{"formula": "Ga3As2Sb", "sg": "P31m", "case": "(10-10) facet, 6.2 Å slab", "xc": "HISS", "electron affinity [eV]": 4.36}
{"formula": "SiC", "case": "freestanding sheet", "xc": "DFT-PBEsol", "electron affinity [eV]": 2.58}
{"formula": "TeO2", "sg": "Ima2", "case": "(010) surface, 13.1 Å film", "xc": "DFT-PBEsol", "electron affinity [eV]": 4.33}
{"formula": "MgCd2SSe2", "sg": "P3m1", "case": "(11-20) facet, 9.7 Å slab", "xc": "hybrid DFT (HSE06)", "electron affinity [eV]": 4.60}
{"formula": "Hf2N2O", "sg": "P21/m", "case": "(010) surface, 6.8 Å film", "xc": "r2SCAN+rVV10", "electron affinity [eV]": 2.28}
{"formula": "RhNbO4", "sg": "P2/c", "case": "(0 1 0) facet, 11.4 Å slab", "xc": "r2SCAN+D3(BJ)", "electron affinity [eV]": 5.72}
{"formula": "InAlO3", "sg": "Pnma", "case": "(1 0 0) facet, 7.9 Å slab", "xc": "DFT-PBEsol", "electron affinity [eV]": 5.08}
{"formula": "Sr2Zn3O5", "case": "(010) slab, approximately 8 Å thick, indexed in the ordered unit cell, with Mg on the outermost Zn sites", "xc": "vdW-DF3-opt1", "electron affinity [eV]": 2.71}
{"formula": "CaAuSb", "case": "(10-10) slab, roughly 8 angstroms thick", "xc": "DFT (r2SCAN)", "electron affinity [eV]": 4.12}
{"formula": "Pt2SSe3", "case": "neutral Pt-on-Se antisite (site 1 of 2) in a sheet, 24-atom cell", "xc": "hybrid DFT (HSE06)", "remark": "doubtful", "electron affinity [eV]": 4.35}
{"formula": "Zn5S3Se2", "sg": "Imm2", "case": "(100) surface, 7.7 Å film", "xc": "DFT-PBEsol", "electron affinity [eV]": 3.67}
{"formula": "WTiO4", "sg": "P2_12_12", "case": "(1 0 0) facet, 9.3 Å slab", "xc": "hybrid DFT (HSE06)", "remark": "doubtful: this k-mesh is coarse for a metal", "electron affinity [eV]": 5.15}
{"formula": "Pb3SSeTe", "sg": "C2/m", "case": "(1 0 0) facet, 6.5 Å slab", "xc": "r2SCAN+rVV10", "electron affinity [eV]": 4.34}
{"formula": "BaScAgS2Se", "sg": "Cmcm", "case": "(110) surface, 11.5 Å film", "xc": "DFT-PBEsol", "electron affinity [eV]": 3.26}
{"formula": "AuTe2Cl", "sg": "Cm", "case": "(0 1 0) facet, 8.0 Å slab", "xc": "vdW-DF2", "electron affinity [eV]": 5.72}
{"formula": "InAlAsSb", "sg": "Pmn2_1", "case": "(1 1 0) facet, 3.7 Å slab", "xc": "hybrid DFT (HSE06)", "electron affinity [eV]": 3.35}
{"formula": "CdZrF6", "sg": "Fm-3m", "case": "(0 0 1) facet, 8.4 Å slab", "xc": "GAM", "electron affinity [eV]": 4.15}
{"formula": "Ba2AuO2Br", "sg": "R-3m", "case": "(11-20) facet, 6.4 Å slab", "xc": "hybrid DFT (HSE06)", "electron affinity [eV]": 1.40}
{"formula": "GaSe", "sg": "C2/m", "case": "sheet, 1 layer", "xc": "SOGGA", "electron affinity [eV]": 3.58, "lab value": "GaSe (phase not stated): electron affinity = 3.35 eV"}
{"formula": "YInO3", "sg": "Pnma", "case": "(100) surface, 8.7 Å film", "xc": "r2SCAN+rVV10", "electron affinity [eV]": 3.75}
{"formula": "CsHSe", "case": "(100) slab, approximately 10 Å thick, indexed in the ordered unit cell, with Tl on the outermost Cs sites", "xc": "hybrid DFT (HSE06)", "electron affinity [eV]": 2.38}
{"formula": "Ba2CoN2", "case": "(001) slab, approximately 13 Å thick, indexed in the ordered unit cell, with C on the outermost N sites", "xc": "DFT (LDA)", "electron affinity [eV]": 2.45}
{"formula": "Sr2YSbO6", "sg": "R-3", "case": "(11-20) facet, 8.8 Å slab", "xc": "vdW-DF2", "electron affinity [eV]": 3.40}
{"formula": "FeAl3", "sg": "P4_2/mnm", "case": "(0 0 1) facet, 15.7 Å slab", "xc": "HLE17", "electron affinity [eV]": 4.48}
{"formula": "GaBAs2", "sg": "P3m1", "case": "(11-20) facet, 11.0 Å slab", "xc": "PBEsol+D3(BJ)", "electron affinity [eV]": 4.14}
{"formula": "CoC4N2H4Cl2", "case": "freestanding sheet", "xc": "r2SCAN+rVV10", "remark": "doubtful: the cell isn't fully relaxed", "electron affinity [eV]": 4.33}
{"formula": "ilmenite-type SnTiO3", "sg": "R-3", "case": "freestanding sheet, 1-layer", "xc": "hybrid DFT (HSE06)", "electron affinity [eV]": 2.77}
{"formula": "MgCd2HgTe4", "case": "(11-20) slab, about 9 Å thick, with sulfur in place of the outermost tellurium", "xc": "BEEF-vdW", "electron affinity [eV]": 4.71}
{"formula": "In4AlAs5", "sg": "I-4", "case": "(100) surface, 14.2 Å film", "xc": "hybrid DFT (HSE06)", "electron affinity [eV]": 3.53}
{"formula": "CaAl2Si2-type BaMg2As2", "sg": "P-3m1", "case": "(11-20) facet, 8.9 Å slab", "xc": "HSE12s+SOC", "electron affinity [eV]": 2.52}
{"formula": "SrCa2N2", "sg": "P-3m1", "case": "(11-20) surface, 7.9 Å film", "xc": "PBEsol+D3", "electron affinity [eV]": 1.03}
{"formula": "SrInAlTe4", "case": "(100) slab, approximately 12 Å thick, indexed in the ordered unit cell, with Se on the outermost Te sites", "xc": "DFT (r2SCAN)", "electron affinity [eV]": 4.10}